InBP₂(112̄0) (space group R3m), 3.6-Å-thick slab by HISS -> calculated minimum direct band gap 1.908 eV